Task: estimate the DFT (r2SCAN) result for intermetallic TaIrZn (Cmcm).
Answer: EFG asymmetry parameter η at the Ta site 0.00, iridium electric field gradient (Vzz) 9.89 ×10²¹ V/m² and EFG asymmetry parameter η at the Ir site 0.69

Task: estimate the DFT (r2SCAN) result for CaVOS2 (C2/m).
Answer: EFG asymmetry parameter η at the Ca site 0.48 and EFG asymmetry parameter η at the O site 0.20

Q: What does DFT (r2SCAN) give for intermetallic MoFePt6 (P4/mmm)?
A: The EFG asymmetry parameter η at the Mo site is 0.72 and the EFG asymmetry parameter η at the Fe site is 0.13.

Q: What does r2SCAN+rVV10 give for Ca12P6N (R-3)?
A: The EFG asymmetry parameter η at the P site is 0.35.

Q: What does DFT (r2SCAN) give for intermetallic Sr2RhAu (P21/m)?
A: The EFG asymmetry parameter η at the Rh site is 0.11, the gold electric field gradient (Vzz) is 22.5 ×10²¹ V/m², the EFG asymmetry parameter η at the Au site is 0.77, the Au NQCC (absolute value) is 297 MHz and the highest Au NQR frequency is 162 MHz.

Task: estimate the DFT (r2SCAN) result for Mg5WIr6 (Immm).
Answer: EFG asymmetry parameter η at the W site 0.23

Q: What does DFT (r2SCAN) give for intermetallic La3Y4Ag (P4/mmm)?
A: The EFG asymmetry parameter η at the Ag site is 0.00.

Q: What does DFT (r2SCAN) give for intermetallic LaYAu3 (Cmcm)?
A: The EFG asymmetry parameter η at the La site is 0.66.

Q: What does DFT (r2SCAN) give for Fe3Rh2Ir4 (C2/m)?
A: The EFG asymmetry parameter η at the Rh site is 0.27.

Q: What does DFT (r2SCAN) give for intermetallic Ca8In2Sn (C2/m)?
A: The EFG asymmetry parameter η at the In site is 0.51, the tin electric field gradient (Vzz) is -8.07 ×10²¹ V/m² and the EFG asymmetry parameter η at the Sn site is 0.60.

Q: What does DFT (r2SCAN) give for intermetallic Y2Ru3Ir (R-3m)?
A: The EFG asymmetry parameter η at the Ru site is 0.18.

Q: What does DFT (r2SCAN) give for intermetallic VPd2Pt5 (Pbam)?
A: The EFG asymmetry parameter η at the V site is 0.23.

Q: What does DFT (r2SCAN) give for LiIr(SO4)2 (C2/m)?
A: The EFG asymmetry parameter η at the Li site is 0.05, the iridium electric field gradient (Vzz) is 5.29 ×10²¹ V/m² and the EFG asymmetry parameter η at the Ir site is 0.82.

Task: estimate the DFT (r2SCAN) result for intermetallic LaY2Mg3Ir3 (Amm2).
Answer: EFG asymmetry parameter η at the La site 0.54

Task: estimate the DFT (r2SCAN) result for intermetallic TaPt2Cu2 (C2/m).
Answer: EFG asymmetry parameter η at the Ta site 0.08, platinum electric field gradient (Vzz) -10.3 ×10²¹ V/m² and EFG asymmetry parameter η at the Pt site 0.26

Task: estimate the DFT (r2SCAN) result for Ru4Rh4Pt (I4/mmm).
Answer: EFG asymmetry parameter η at the Ru site 0.30

Q: What does DFT (r2SCAN) give for intermetallic Y2Rh3IrGa4 (P-4m2)?
A: The EFG asymmetry parameter η at the Y site is 0.48, the iridium electric field gradient (Vzz) is 23.8 ×10²¹ V/m², the EFG asymmetry parameter η at the Ir site is 0.00, the Ir NQCC (absolute value) is 469 MHz and the highest Ir NQR frequency is 235 MHz.

Q: What does r2SCAN+U give for strontium manganese chromium oxide (Sr2MnCrO6) (Fm-3m)?
A: The EFG asymmetry parameter η at the Cr site is 0.00, the Cr NQCC (absolute value) is 25.4 MHz, the highest Cr NQR frequency is 12.7 MHz, the oxygen electric field gradient (Vzz) is 9.52 ×10²¹ V/m², the EFG asymmetry parameter η at the O site is 0.25 and the O NQCC (absolute value) is 5.89 MHz.

Task: estimate the DFT (r2SCAN) result for Cu4Au4Ga (I4/mmm).
Answer: EFG asymmetry parameter η at the Cu site 0.36, gold electric field gradient (Vzz) 7.04 ×10²¹ V/m² and EFG asymmetry parameter η at the Au site 0.11

Q: What does DFT (r2SCAN) give for intermetallic LaPtAl11 (C2/m)?
A: The EFG asymmetry parameter η at the La site is 0.46, the platinum electric field gradient (Vzz) is 2.50 ×10²¹ V/m² and the EFG asymmetry parameter η at the Pt site is 0.92.

Q: What does DFT (r2SCAN) give for CeYZn2As2O2 (P4mm)?
A: The EFG asymmetry parameter η at the Y site is 0.05 and the EFG asymmetry parameter η at the Zn site is 0.69.

Task: estimate the DFT (r2SCAN) result for intermetallic Pt3SnBi2 (Cmcm).
Answer: EFG asymmetry parameter η at the Bi site 0.62

Task: estimate the r2SCAN+U result for chromium tin iridium oxide (CrSnIrO6) (P42nm).
Answer: EFG asymmetry parameter η at the Cr site 0.29

Task: estimate the DFT (r2SCAN) result for intermetallic PuRhPdAu (Pmmm).
Answer: EFG asymmetry parameter η at the Rh site 0.04 and EFG asymmetry parameter η at the Pd site 0.11